At the DFT-r2SCAN level, Ba2MoN3 (No. 64) shows a DOS at the Fermi level of 0.37 per eV per atom.